[HSE06] Bi₂HfO₆Pb (space group R3, #146): theoretical Eg = 3.31 eV
[PET-OMat-S (machine-learned potential)] Mn3Al2Si (space group Cmmm): volume per atom = 12.6 Å3/atom
[LDA] ZrTlAl2 (space group P4/mmm): compression modulus = 98 GPa
[TM] Cr₄GaNiS₈ (space group F4̄3m, #216) (remark: doubtful): electronic DOS in a window of about ±0.4 eV centered on the Fermi energy = 0.364 states/eV per atom, spin polarization near the Fermi level = 76.06 %, maximum spin magnetic moment on a single atom = 2.809 μ_B
[MACE-MPA-0 (machine-learned potential)] Au₆CrPd₂ (space group C2/m, #12): wavenumber of the lowest-lying optical phonon at the Brillouin zone centre (negative if imaginary) = 69.46 cm⁻¹
[PET-MAD-S 1.6+D3(BJ) (machine-learned potential)] C₁₄H₂₄Pb₂ (space group C2/m, #12): wavenumber of the lowest-lying optical phonon at the Brillouin zone centre (negative if imaginary) = 39.15 cm⁻¹
[PET-OMat-S (machine-learned potential)] WPt2S4Te2 (space group C2/m): G_Hill = 18.14 GPa, Hill-averaged Young's modulus = 43.71 GPa, Poisson's ratio (Voigt–Reuss–Hill average) = 0.205, polycrystalline longitudinal sound velocity = 2.584 km s⁻¹, vt (polycrystal) = 1.574 km s⁻¹, elastic Debye temperature θD = 179.1 K
[evGW@r2SCAN] C₁₀H₁₆N₂O₂ (space group P1̄, #2), at 1.5 GPa: theoretical minimum direct band gap = 5.876 eV
[SCAN] AsAu₂Rb (space group Cmcm, #63) (remark: doubtful: it includes the strain energy of another functional's geometry): heat of formation = -0.48 eV per atom
[HSE06+D3] C₂H₄P₄ (space group Cc, #9): wavenumber of the lowest-lying optical phonon at the Brillouin zone centre (negative if imaginary) = -55.79 cm⁻¹
[MACE-MPA-0 (machine-learned potential)] Ca₅Li₂ (space group C2/c, #15) (remark: doubtful): compression modulus = 15 GPa
[PBEsol] alpha-cristobalite O₂Si (space group P4₁2₁2, #92): heat of formation = -2.88 eV per atom [experiment: formation enthalpy -906.9 kJ/mol, or -3.1331 eV/atom (α-cristobalite, 298 K)]